Formula; Symmetry; Case; observed; Functional; Result
stannite Cu2HgSiTe4; I-42m; -0.75% uniaxial strain along [110]; -; r2SCAN; "E(ε) − E(0) 0.341 meV per atom; σ_uniaxial (tensile > 0) -0.502 GPa"
Al1 In1 N3 Sc1; C2/m, No. 12; -2.4% isotropic strain within the (100) plane; -; SevenNet-l3i5 (machine-learned potential); average volume per atom 10.9 Å³/atom
defect chalcopyrite mercury gallium selenide; I-4, No. 82; -1% isotropic strain within the (001) plane; unstrained HgGa2Se4 (thiogallate, I-4): smallest direct gap = 1.95 eV (300 K, optical); PBEsol; calculated smallest valence-to-conduction band gap at the same k-point 0.935 eV
B2 Fe3 Ni1; Fmm2, No. 42; sheared by +2.4% between the [100] and [010] axes; -; PBE; "DOS within ~0.2 eV of EF 0.587 states/eV per atom; spin polarization ratio near the Fermi energy -13.46 %; largest atomic spin magnetic moment 2.163 μ_B"
Os3 Pb2 Sm1; P6/mmm, No. 191; under 3 GPa; -; r2SCAN; "DOS within ~0.2 eV of EF 1.977 states/eV per atom; spin polarization ratio near the Fermi energy 39.12 %; largest atomic spin magnetic moment 5.312 μ_B"
Cd1 F1 Mg1 N1; P3m1, No. 156; +3% isotropic strain within the (0001) plane; -; HSE06; calculated energy gap 0.31 eV
Al1 B2 N3; C2/m, No. 12; under 0.5 GPa; -; HSE06@PBE; calculated energy gap 4.42 eV
ordered Hf0.25Zr0.25Ti0.5Se2; C222, No. 21; -; -; PBE0; calculated smallest valence-to-conduction band gap at the same k-point 0.743 eV
Hf1 S8 W3; P-6m2, No. 187; -; -; rev-vdW-DF2; DOS within ~0.4 eV of EF 0.106 states/eV per atom
Fe1 Ni9 Pt2; P4/mmm, No. 123; uniaxial strain ε = -1% along [001]; -; PBE; "DOS within ~0.4 eV of EF 1.273 states/eV per atom; spin polarization ratio near the Fermi energy -54.51 %; largest atomic spin magnetic moment 2.900 μ_B; E(ε) − E(0) 0.617 meV per atom; σ_uniaxial (tensile > 0) -1.511 GPa"
tetragonal tungsten trioxide; P4/ncc, No. 130; -; -; PBE; structural energy difference relative to the P4/nmm form -0.050 meV per atom
Co2 Ni1; Cm, No. 8; uniaxially strained by +3% along [001], zero transverse strain; -; r2SCAN; "DOS within ~0.2 eV of EF 0.849 states/eV per atom; spin polarization ratio near the Fermi energy -69.82 %; largest atomic spin magnetic moment 1.925 μ_B; E(ε) − E(0) 9.502 meV per atom; σ_uniaxial (tensile > 0) 9.464 GPa"
Pb1 S1 Se1 Sn1; P3m1, No. 156; -; -; rev-vdW-DF2; "mass density 5.435 g/cm³; mean NN distance 2.815 angstrom; cell parameter a 5.049 angstrom; c-axis length 6.047 angstrom; mean distance between the tin site and the 4 closest atoms 2.867 angstrom"
Cd1 Hg1 Se3 Zn1; Imm2, No. 44; -; -; MACE-MPA-0 (machine-learned potential); "VRH shear modulus G 15.60 GPa; E_VRH 41.91 GPa"
Al1 N2 Y1; R3m, No. 160; under 1.5 GPa; -; PBE; calculated smallest valence-to-conduction band gap at the same k-point 2.614 eV
Pb3 S1 Sn3 Te5; Pmmm, No. 47; uniaxial strain ε = +1.5% along [001]; -; r2SCAN+rVV10; calculated energy gap 0.00 eV